| Compound | Symmetry | Theory | Result |
|---|---|---|---|
| FeAlF6 (iron aluminum fluoride) | Imma | r2SCAN+U | largest local moment 4.11 μB; magnetization 0.00 T; energy gain of the FM state over the most stable alternative spin configuration -38.7 meV per magnetic atom |
| Sr3Os2Tc2O12 (strontium osmium technetium oxide) | P-4 | r²SCAN | largest local moment 1.30 μB; magnetization 0.00 T |